Simulation summary

r2SCAN+D3(BJ) run on CdAlB4 in Immm (remark: doubtful: it includes the strain energy of another functional's geometry) finished: E_form = 0.31 eV/atom
PET-OMAD-S (machine-learned potential) run on Hf3MoRu2 in P4/mmm finished: Hill-averaged shear modulus GH = 73.51 GPa, Young's modulus (Voigt–Reuss–Hill average) = 193.8 GPa, elastic stiffness constant C11 = 313.8 GPa, elastic stiffness constant C12 = 117.6 GPa, elastic stiffness constant C13 = 109.1 GPa, elastic stiffness constant C33 = 302.8 GPa
r2SCAN+D3(BJ)-ATM run on Bi3ScS3Te3 in Pm finished: mh* (harmonic average over directions) = 0.307 m0
LDA run on La2PTe in P4/mmm finished: cell volume per atom = 29.4 Å^3/atom
PBEsol run on Ba2Ag2AsBi in P-6m2 finished: E_form = -0.71 eV/atom
r2SCAN run on Pd5Sn in R32 finished: room-temperature resistivity = 9.0 μΩ cm
HISS run on La2Rh6BC in Fm-3m finished: calculated bandgap = 0.00 eV
MACE-MPA-0+D3(BJ) (machine-learned potential) run on MoN2 in P-6m2, +2.25% biaxial strain in the (0001) plane, other dimensions held finished: strain energy Es = 12.41 meV per atom, average in-plane stress (tensile positive) = 8.228 GPa